1. Si at the Rh(111)/α-quartz SiO2(0001) coincidence interface with O-terminated SiO2, one solute atom per 0.81 nm², matched at 13:4 surface cells, rotated by 13.9°, SiO2 strained by -1.5% and -1.5%: PBEsol (remark: not checked against measurements; an idealized interface, with no sites tried inside the SiO2; may depend strongly on the coverage) segregation energy from a substitutional site in bulk Rh (negative if bound) (most stable site) -2.79 eV
2. Cr at the coincidence interface of Rh(111) with β-Si3N4(0001), one solute atom per 1.56 nm², matched at 25:3 surface cells, rotated by 30°, Si3N4 strained by 2% and 2%: r2SCAN (remark: not checked against measurements; an idealized interface, with no sites tried inside the Si3N4) segregation energy from a substitutional site in bulk Rh (negative if bound) (most stable site) -0.39 eV
3. Zr-doped Σ9 (221)[1-10] symmetric tilt grain boundary of fcc Rh, one solute atom per 0.87 nm²: RPBE (remark: the same calculation in r2SCAN missed its lab check) segregation energy from a substitutional site in bulk Rh (negative if bound) (most stable site) -0.37 eV
4. Ru at the coincidence interface of Rh(111) with N-terminated wurtzite AlN(000-1), one solute atom per 0.75 nm², matched at 4:3 surface cells, rotated by 30°, AlN strained by -0.1% and -0.1%: PBEsol (remark: not checked against measurements; an idealized interface, with no sites tried inside the AlN) segregation energy from a substitutional site in bulk Rh (negative if bound) (most stable site) -0.09 eV
5. Cu at the Rh(111)/TaN(0001) coincidence interface with N-terminated WC-type TaN, one solute atom per 1.00 nm², matched at 16:13 surface cells, rotated by 13.9°, TaN strained by 1.5% and 1.5%: RPBE (remark: not checked against measurements; an idealized interface, with no sites tried inside the TaN) segregation energy from a substitutional site in bulk Rh (negative if bound) (most stable site) -0.53 eV